PBE gives the (11-20) surface of PbSnSSe in R3m (4.3 Å film) a VBM depth below vacuum of 4.71 eV.